According to r²SCAN, ZnHgSTe (P3m1) ((0001) plane strained biaxially by -0.75%) has a strain perpendicular to the (0001) plane of 0.515 %.
According to GGA-PBEsol, VAlN₂H (P6̄m2) ((0001) plane strained biaxially by +1%) has a strain perpendicular to the (0001) plane of -0.161 %.
According to GGA-PBEsol, Zn₂SSe (P3m1) ((0001) plane strained biaxially by -1.5%) has a strain perpendicular to the (0001) plane of 0.973 %.
According to GGA-PBE, CrTiO₃ (R32) ((0001) plane strained biaxially by +2%) has a strain perpendicular to the (0001) plane of -1.934 %.
At the LDA level, MgZnO2 (P3m1) (+1.5% biaxial strain in the (0001) plane) shows a strain perpendicular to the (0001) plane of -2.011 %.
According to GGA-PBE, YSc2InN4 (R3m) (+1.5% biaxial strain in the (0001) plane) has a strain perpendicular to the (0001) plane of -0.747 %.
According to GGA-PBEsol, hexagonal molybdenum disilicide ((0001) plane strained biaxially by +2.4%) has a strain perpendicular to the (0001) plane of -1.344 %.
According to GGA-PBE, TaZrCN (P3m1) ((0001) plane strained biaxially by -1%) has a strain perpendicular to the (0001) plane of 0.528 %.
At the r²SCAN level, Sc₂LuLaO₆ (P3̄m1) ((0001) plane strained biaxially by +1%) shows a strain perpendicular to the (0001) plane of -1.037 %.
At the GGA-PBEsol level, O3-type sodium chromium disulfide ((0001) plane strained biaxially by -3%) shows a strain perpendicular to the (0001) plane of 2.383 %.
According to PBE+D3(BJ), V₂SSe₃ (P3m1) ((0001) plane strained biaxially by -2%) has a strain perpendicular to the (0001) plane of 1.220 %.
According to LDA, EuGe2 (P6/mmm) (+2% biaxial strain in the (0001) plane) has a strain perpendicular to the (0001) plane of -1.129 %.
At the GGA-PBEsol level, Ga₂PAs (P3m1) ((0001) plane strained biaxially by +1.5%) shows a strain perpendicular to the (0001) plane of -0.546 %.
At the r²SCAN level, TiPt₆Si₂ (P6̄) ((0001) plane strained biaxially by -3%) shows a strain perpendicular to the (0001) plane of 5.218 %.
According to GGA-PBEsol, hexagonal GaInO₃ (P6₃/mmc) ((0001) plane strained biaxially by -1%) has a strain perpendicular to the (0001) plane of 0.956 %.
At the GGA-PBE level, α-quartz SiO2 (P3221) (+1% biaxial strain in the (0001) plane) shows a strain perpendicular to the (0001) plane of -0.218 %.